First-principles data

crystal & space group & theory & result \\
\hline
La3Au8In3 & Immm & DFT-r2SCAN & resistivity times mean free path along worst axis 26.6 ×10⁻¹⁶ Ω m² \\
Sc4IrCu2Al & R-3m & DFT-r2SCAN & resistivity times mean free path along worst axis 20.9 ×10⁻¹⁶ Ω m² \\
LaCoGa2 & Cmmm & DFT-r2SCAN & resistivity times mean free path along worst axis 51.6 ×10⁻¹⁶ Ω m² \\
DyCoC & P42/mmc & DFT-r2SCAN & resistivity times mean free path along worst axis 117 ×10⁻¹⁶ Ω m² \\
ZrNi15Ge4 & P4/mmm & DFT-r2SCAN & resistivity times mean free path along worst axis 46.1 ×10⁻¹⁶ Ω m² \\
HfTi2Pd4As4 & Pm & DFT-r2SCAN & resistivity times mean free path along worst axis 272 ×10⁻¹⁶ Ω m² \\
DyCd3 & Cmcm & DFT-r2SCAN & resistivity times mean free path along worst axis 20.8 ×10⁻¹⁶ Ω m² \\
Ta4Nb5In & P4/mmm & DFT-r2SCAN & resistivity times mean free path along worst axis 36.4 ×10⁻¹⁶ Ω m² \\
FeRhPdPt & I-4m2 & DFT-r2SCAN & resistivity times mean free path along worst axis 13.5 ×10⁻¹⁶ Ω m²; spin polarisation of current 34 % \\
Sc3PdPt2 & P4/mmm & DFT-r2SCAN & resistivity times mean free path along worst axis 8.42 ×10⁻¹⁶ Ω m² \\
AuGe & P63/mmc & DFT-r2SCAN & resistivity times mean free path along worst axis 11.4 ×10⁻¹⁶ Ω m² \\
ScVFe2 & P4/mmm & DFT-r2SCAN & resistivity times mean free path along worst axis 13.1 ×10⁻¹⁶ Ω m²; spin polarisation of current 41 % \\
Zr2Nb2Pd & I4/mmm & DFT-r2SCAN & resistivity times mean free path along worst axis 15.7 ×10⁻¹⁶ Ω m² \\
Sc3Ni8Pt & R3m & DFT-r2SCAN & resistivity times mean free path along worst axis 31.1 ×10⁻¹⁶ Ω m²; spin polarisation of current 17 % \\
Sc4CuGa & Cm & DFT-r2SCAN & resistivity times mean free path along worst axis 88.3 ×10⁻¹⁶ Ω m²; spin polarisation of current -5 % \\
Pd9SnBi2 & P4/mmm & DFT-r2SCAN & resistivity times mean free path along worst axis 24.2 ×10⁻¹⁶ Ω m² \\
MgRu3B4 & Cmcm & DFT-r2SCAN & resistivity times mean free path along worst axis 55.8 ×10⁻¹⁶ Ω m² \\
δ-Pd2Al3 & - & DFT-r2SCAN & resistivity times mean free path along worst axis 19.9 ×10⁻¹⁶ Ω m² \\
SrCaAu4 & P6/mmm & DFT-r2SCAN & resistivity times mean free path along worst axis 27.8 ×10⁻¹⁶ Ω m² \\
TiIr2 & Cmmm & DFT-r2SCAN & resistivity times mean free path along worst axis 17.2 ×10⁻¹⁶ Ω m² \\
Ca3CuZn3 & C2/m & DFT-r2SCAN & resistivity times mean free path along worst axis 35.1 ×10⁻¹⁶ Ω m² \\
NbCrNi & Amm2 & DFT-r2SCAN & resistivity times mean free path along worst axis 20.7 ×10⁻¹⁶ Ω m²; spin polarisation of current 20 % \\
MgIrO4 & P21/c & DFT-r2SCAN & resistivity times mean free path along worst axis 863 ×10⁻¹⁶ Ω m² \\
Y2Ru3Ga & R-3m & DFT-r2SCAN & resistivity times mean free path along worst axis 14.0 ×10⁻¹⁶ Ω m²; spin polarisation of current -3 % \\